Calculated properties

r2SCAN+U run on Ba₃HfTa₂Se₉ (10-10) (P6₃/mmc) finished: specific surface energy = 0.36 J/m^2
r2SCAN+rVV10 run on MgAlNOF₆ (011) (Ima2) (remark: may be polar) finished: specific surface energy = 0.65 J/m^2
DFT-r2SCAN run on Rb₃Sc(BO₃)₂ (111) (Fd-3m) finished: specific surface energy = 0.44 J/m^2
r2SCAN+rVV10 run on B1 PbS (311) finished: specific surface energy = 0.48 J/m^2
DFT-r2SCAN run on Zn₃CoS₄ (331) (P-43m) (remark: may be polar) finished: specific surface energy = 0.78 J/m^2
r2SCAN+U run on Ca₃WO₆ (012) (Pc) finished: specific surface energy = 1.15 J/m^2
DFT-r2SCAN run on Mo2Ga2C (P63/mmc), (10-11) surface finished: specific surface energy = 1.75 J/m^2
DFT-r2SCAN run on Nb₂MoTcB₆ (017) (Amm2) finished: specific surface energy = 2.35 J/m^2